an ordinary near-interface As–As bond in Al2O3/In0.5Ga0.5As(001) (As-terminated substrate) (1.2 Å into the In0.5Ga0.5As from interface 1, the upper As-terminated (001) face of In0.5Ga0.5As against Al2O3, total charge 0, reaction: among the atoms of As-As + NH3, a step that breaks As-Al, O-Al and N-H and forms As-H) was studied in HISS (remark: one path at one site in one model; the reactants have a lower arrangement; not checked against measurements), where its relative energy of the initial state (zero: separated neutral site and NH3 gas molecule) equals -0.22 eV. Within r²SCAN, near-interfacial oxygen vacancy in the SiO2/Si(001) system (0.0 Å into the Si from interface 1, total charge 0, reaction: Si-Si + NH3 → Si-NH2 + H-Si) (remark: one path at one site in one model; the bonds that change differ from those named; may include a change elsewhere in the stack; not checked against measurements) is found to have a relative energy of the initial state (zero: separated neutral site and NH3 gas molecule) of -0.28 eV and an EFS relative to neutral site + NH3(g) of 0.30 eV.